Simulation summary

Compound	Space group	Method	Result
orthorhombic Mg₁₄NiMnO₁₆	Pmmm, orthorhombic	r2SCAN+U	highest phonon frequency 693 cm-1; highest longitudinal phonon frequency at gamma 688 cm-1; mean phonon frequency 386 cm-1; Debye temperature of the mean phonon frequency 741 K; widest phonon gap 0 cm-1; zero point energy 71.9 meV/atom
monoclinic Na₂ZnGe₂S₆	Cc, monoclinic	r2SCAN meta-GGA	highest phonon frequency 447 cm-1; highest longitudinal phonon frequency at gamma 443 cm-1; mean phonon frequency 207 cm-1; Debye temperature of the mean phonon frequency 397 K; widest phonon gap 33 cm-1; zero point energy 38.5 meV/atom
monoclinic FeP₃O₁₁	C2/c, monoclinic	r2SCAN+U	highest phonon frequency 1355 cm-1; mean phonon frequency 524 cm-1; Debye temperature of the mean phonon frequency 1005 K; widest phonon gap 83 cm-1; zero point energy 97.4 meV/atom; isochoric specific heat at 298 K 0.719 J/(g K)
monoclinic Sr₆Te₃SeS₂	C2/m, monoclinic	r2SCAN+rVV10	highest phonon frequency 234 cm-1; highest longitudinal phonon frequency at gamma 234 cm-1; mean phonon frequency 121 cm-1; Debye temperature of the mean phonon frequency 231 K; widest phonon gap 0 cm-1; zero point energy 22.4 meV/atom